At the r2SCAN+rVV10 level, the interchange of one Cr atom and one Te atom in Cr₃Te₄ (C2/m) (charge: 0) (remark: ends as another defect, in which an exchanged atom lies far from the site that it was given) shows a site-exchange energy for two neighboring atoms of 5.10 eV. At the r²SCAN level, a (100) slab of CsCl-type CdHo (Ho-terminated, with Cd beneath) shows an electron work function of 3.06 eV. At the r²SCAN level, a (010) slab of Ti₈C₄O₃ (C2/m) (Ti₄C₂O-terminated, with Ti₄C₂O₂ beneath) shows an electron work function of 3.29 eV. According to r²SCAN, a (001) slab of NiLuO₃ perovskite (P2₁/c) (terminated by half a layer of O, with LuO beneath, from the bulk band edges) has an EA of 5.60 eV.